Simulation summary

With PBE+U, we obtain for VTaLiNaO<sub>6</sub> in R3, no. 146 (remark: doubtful: it includes the strain energy of another functional's geometry) an energy of mixing ΔE<sub>mix</sub> (reference states: Li<sub>2</sub>TaVO<sub>6</sub> and Na<sub>2</sub>TaVO<sub>6</sub>, both in space group R3) of 14.32 meV per atom.